Ge1 Li2 Zn1 (F4̄3m, No. 216), on the r2SCAN structure
functional: CAM-B3LYP
computed direct band gap: 3.27 eV

zirconium tin carbide MAX phase
functional: vdW-DF-cx
bulk modulus: 141 GPa

antifluorite sodium monoxide
functional: BEEF-vdW, with its ensemble's spread
enthalpy of formation: -1.3 eV atom⁻¹
experiment: formation enthalpy -415.9 kJ/mol, or -1.437 eV/atom (298 K)

rock-salt rubidium chloride
functional: RPBE
effective isotropic shear modulus μ: 6.44 GPa
orientation-averaged Young's modulus: 16.2 GPa
polycrystalline Poisson's ratio ν: 0.255
elastic modulus C11: 22.6 GPa
elastic modulus C12: 5.2 GPa
elastic modulus C13: 5.2 GPa
experiment: shear modulus 7.75 GPa (rock salt, 298 K, Hill average of single-crystal elastic constants, ultrasonic pulse), Young's modulus 19.73 GPa (NaCl structure, polycrystal, 298 K, Voigt-Reuss-Hill average of single-crystal constants, from single-crystal elastic constants), Poisson's ratio 0.297 (rock salt, 295 K, Hill average from single-crystal stiffnesses, ultrasonic pulse), C11 36.4 GPa (rocksalt), C12 6.12 GPa (cubic, single crystal, 300 K)